Compound	Symmetry	Case	Method	Average DOS within approximately ±0.2 eV of the Fermi level [states/eV per atom]
tetragonal Pb2HfNbO6	P4/mmm, No. 123	at 5 gigapascals	LAK	0.382